cubic Pm4Si3 in I-43d, No. 220
functional: HSE
remark: 4f levels left out
theoretical E_g: 0.0 eV

triclinic ordered CuIn0.5Al0.5Se0.5S1.5 in P1, No. 1
functional: HSE06 with spin-orbit coupling
theoretical E_g: 1.9 eV

orthorhombic bismuth(III) fluoride
functional: r²SCAN
modulus of rigidity (G): 33 GPa
modulus of elasticity in tension: 85 GPa

cubic BaKP in F-43m, No. 216
functional: r²SCAN
modulus of rigidity (G): 12 GPa
modulus of elasticity in tension: 32 GPa

monoclinic Ba2F2O2 in C2/m, No. 12
functional: HSE
theoretical E_g: 5.0 eV

Sr2YTaO6 in I4/m, (110) surface
functional: r²SCAN
surface energy γ: 1.1 J m-2

monoclinic F8N4P4 in P21/c, No. 14
functional: r2SCAN+rVV10
modulus of rigidity (G): 7 GPa
modulus of elasticity in tension: 18 GPa

cubic AuMn3N in Pm-3m, No. 221
functional: r²SCAN
volume: 13 Å³/atom

monoclinic Co(NO3)2·2H2O in P21/c, No. 14
functional: r2SCAN+U
volume: 10 Å³/atom

orthorhombic Ge3Se4 in P212121, No. 19, start: HSE06
functional: derived from G0W0 from HSE06
G0W0 correction to the HSE06 band gap: 0.26 eV

tetragonal BeGe2N4Zn in I-4, No. 82, (102) surface
functional: r²SCAN
surface energy γ: 2.1 J m-2

tetragonal Ga2MgN4Si in I-42m, No. 121
functional: r²SCAN
theoretical E_g: 3.3 eV